First-principles data

Q: What does r2SCAN+rVV10 give for the (0001) surface plane of Bi2Te2Se (space group R-3m)?
A: The surface energy is 0.1 J/m².

Task: estimate the r2SCAN result for Ir3V2MgSb3 (space group Imm2).
Answer: volume 19 Å³ per atom

Q: What does DD-r2SCANH with spin-orbit coupling give for Tl2SiS4 (space group P-1)?
A: The calculated band gap is 3.0 eV.

Task: estimate the r2SCAN result for Fe2SrO4 (space group Pnma).
Answer: density 5.54 g/cm³, energy above competing phases 99 meV/atom and cohesive energy 5.28 eV/atom

Q: What does r2SCAN+rVV10, harmonic give for CuLa2SbSe4S (space group Pnma)?
A: The lowest optical phonon at Γ (negative if imaginary) by r2SCAN is 20 cm⁻¹, the highest phonon at Γ without the LO shift by r2SCAN is 319 cm⁻¹, the lowest phonon among the waves that double the cell (negative if imaginary) by r2SCAN is 19 cm⁻¹, the most imaginary phonon (negative, or 0 if there is none) by r2SCAN is 0 cm⁻¹, the top of the phonon spectrum by r2SCAN is 320 cm⁻¹ and the mean phonon frequency by r2SCAN is 125 cm⁻¹.

Q: What does r2SCAN give for Ca2GeSi3 (space group Imm2)?
A: The width of the hyperbolic range of photon energy is 0.00 eV, the chroma C* is 11, the lightness L* is 73, the redness a* is 10, the yellowness b* is 6 and the least plasma energy over polarisations is 3.10 eV.

Q: What does r2SCAN, from the Fermi surface give for Ca2GeN2 (space group P42/mbc)?
A: The mean plasma frequency is 0.77 eV.

Task: estimate the PBEsol result for Al4Zn3CaLi (space group P4/mmm).
Answer: volume 17 Å³ per atom

Q: What does r2SCAN give for NiPrGe (space group Pnma)?
A: The volume is 19 Å³ per atom.

Task: estimate the r2SCAN result for LuNaF4 (space group P-3).
Answer: net moment 0.0 μB per atom

Task: estimate the r2SCAN result for Ni2MnSc (space group P4/mmm).
Answer: density 6.53 g/cm³, energy above competing phases 56 meV/atom, cohesive energy 4.48 eV/atom and states at Fermi level 0.58 per eV per atom

Task: estimate the r2SCAN+rVV10 result for PbSr3SeS3 (space group P4/mmm).
Answer: volume 28 Å³ per atom

Task: estimate the HSE06 result for NbTaK2O6 (space group R3m).
Answer: volume 13 Å³ per atom

Q: What does r2SCAN+rVV10 give for the (112) surface of MgIn (space group P4/mmm)?
A: The work function is 3.9 eV.

Task: estimate the Boltzmann equation in the hybrid HSE06 result for SnIn2CdP4 (space group I-42m) (temperature: 300).
Answer: mean lattice thermal conductivity at 300 K by the Boltzmann equation in HSE06 31.02 W/(m K), lattice thermal conductivity in its worst direction at 300 K by the Boltzmann equation in HSE06 30.79 W/(m K), ratio of the best direction's lattice thermal conductivity to the worst's at 300 K by the Boltzmann equation in HSE06 1.02, mean width of the phonons, as a share of their frequency, at 300 K by the Boltzmann equation in HSE06 0.36 % and share of the lattice thermal conductivity that is tunnelling between modes at 300 K by the Boltzmann equation in HSE06 0.24 %

Task: estimate the HSE06 result for Bi2GeSe4 (space group Cm).
Answer: calculated least direct gap 0.94 eV